DFT results

the reaction Al(Me-amd)I* → Al(Me-amd)* + I* on Al-terminated θ-CuAl2(001), Me-amd: N,N'-dimethylacetamidinate / RPBE//rev-vdW-DF2 (remark: this method puts whole depositions too far uphill) / reaction energy (each species adsorbed separately) 0.49 eV
an isolated pair of neutral Ba and Re atoms, lowest electronic state found, head-on collision, by centre-of-mass energy / scalar-relativistic ωB97M-V (remark: not checked against measurements; lacks spin-orbit coupling, which matters here) / distance of closest approach (at 1 eV) 2.113 Å / distance of closest approach (at 3 eV) 1.969 Å / distance of closest approach (at 10 eV) 1.758 Å / distance of closest approach (at 30 eV) 1.532 Å / distance of closest approach (at 100 eV) 1.264 Å
orthorhombic Hf$_{0.5}$Zr$_{0.5}$O$_{2}$ sandwiched between W(001) electrodes with 6.0 additional O atoms/nm², O atom (bonded to 1 Hf at 2.09 Å and 2 W at 2.09 to 2.14 Å; 1.4 Å outside the electrode's outer plane that the polarization points away from) in a stack / LAK ΔSCF on r2SCAN geometries (remark: atoms' shifts narrowly missed their lab check; one small model of the interface; the stack has a lower, rebuilt form; the shift's zero is unsure by a few tenths of an eV) / core-level O 1s binding-energy shift (relative to the mean line 3 to 5.5 Å from the metal in the orthorhombic Hf0.5Zr0.5O2) -0.43 eV
sinoite (disilicon dinitride oxide), Si monovacancy, spin state with total moment 1 μB for defect charge -1 and 0 μB for defect charge -2, metastable form of the defect at charge -2 / HISS (remark: one charge is never the lowest (negative U)) / mass-weighted displacement ΔQ between the charge states (-1/-2) 1.28 amu^½ Å / largest displacement of an atom between the charge states (-1/-2) 0.13 Å
solid Sn(C7H11N2)2 (C7H11N2 has SMILES CN(C)Cc1ccc[n-]1), molecular solid crystallizing in P21/c, primitive cell containing 4 formula units / rev-vdW-DF2 / density 1.576 g/cm³ / lattice constant along the unique axis 11.305 Å
amorphous Al2O3 with 7.2 OH per nm², reaction O-H* + Mo(NMe2)4 → O-Mo(NMe2)3* + HNMe2 (Mo(NMe2)4 = tetrakis(dimethylamido)molybdenum) at a full inhibitor layer of (dimethylamino)trimethylsilane (bound by SiMe3(NMe2) + H* → SiC3H9* + C2H7N; 2.7 per nm²), less one molecule per cell,, 1.11 nm² cell / r2SCAN+rVV10 (remark: not checked against measurements; one patch of a glass that a learned potential made; the slab has a lower form) / reaction energy (from the separated reactants to the adsorbed products) -0.78 eV / reaction energy (from the separated reactants to the separated products) -0.53 eV
bare W(110), MoOCl4 adsorbed on a full inhibitor layer of 3-hexyne (bound by hexyne → C6H9* + ½ H2; 3.4 per nm²), 1.48 nm² cell / r2SCAN+rVV10 (remark: not checked against measurements; the adsorbed precursor is ionized, so this holds only at about one per cell) / molecular adsorption energy (negative if bound) -1.75 eV
cubic Y2O3 (Ia-3), Al on Y's site next to a vacancy of Y, in the lowest form on its migration path / DFT-PBEsol (remark: a rival form or path lies close; not checked against measurements) / lowest principal value of the elastic dipole (positive if it expands the crystal) (charge -3, Fermi level at the valence band top) -5.9 eV / middle principal value of the elastic dipole (positive if it expands the crystal) (charge -3, Fermi level at the valence band top) 3.6 eV / highest principal value of the elastic dipole (positive if it expands the crystal) (charge -3, Fermi level at the valence band top) 14.5 eV